| formula | symmetry | system | method | remark | surface energy σ [J/m2] |
|---|---|---|---|---|---|
| Cs2PdI6(100) slab | #139 | d_slab = 4.4 Å | r2SCAN meta-GGA | - | 0.14 |
| ZrBeSi(11-20) slab | #194 | d_slab = 3.7 Å | revTPSS | doubtful: it includes the strain energy of another functional's geometry | 2.47 |
| Al2PAs(11-20) slab | #160 | d_slab = 11.8 Å | PET-OMat-S (machine-learned potential) | - | 0.77 |
| Zn2STe(11-20) slab | #160 | d_slab = 6.1 Å | MACE-MPA-0 (machine-learned potential) | - | 0.23 |